Simulation summary

We ran DFT (r2SCAN) on an O atom (bonded to 1 In and 2 Zn; to 1 In and 3 Zn without the defect; 3.70 Å from the defect) at interstitial H (charge -1; as a hydroxyl; nearest metals Zn at 2.7 Å, In at 2.7 Å, In at 2.8 Å, Zn at 2.8 Å and In at 3.0 Å) in non-crystalline In-Zn oxide of metal composition In:Zn = 1:1 (remark: not checked against measurements; a learned potential made the glass; it may ionize in a larger cell; metals trap two of the electrons, and in HSE06 such forms are almost never as stable as charge +1; includes a lasting rearrangement of the glass; without the cell's charged background, about 0.2 eV higher per unit of positive charge; with the core hole its sign may differ) and found that its O 1s BE shift (initial state only) vs. mean O BE of the defect-free film is 0.12 eV and its defect-induced initial-state shift in the O 1s binding energy of the same atom is 0.27 eV.